gaseous MnCp(CO)(CNMe)⁺, sextet, cation of: carbonyl(cyclopentadienyl)(methyl isocyanide)manganese | B2GP-PLYP-D3(BJ)//ωB97X-D3(BJ) (remark: a ground state's spin is unsure) | electronic energy difference E(quartet) − E(sextet) 0.07 eV